DFT results

[r²SCAN+D3(BJ)] SrAl₄ (I4/mmm, #139), indium replacing aluminum (4-fold site), 1 out of 20: average DOS within approximately ±0.4 eV of the Fermi level = 0.249 states/eV per atom